Calculations on spinel Sn3N4 (Fd-3m) with r2SCAN yield an E_form of 0.08 eV per atom. Calculations on strontium tellurate (Pbcn, #60) with HSE06 yield an E_form of -1.82 eV per atom.